Calculated properties

With HSE06, we obtain for tetragonal Li2I3BrF2 [I4mm] a calculated energy band gap of 0.68 eV.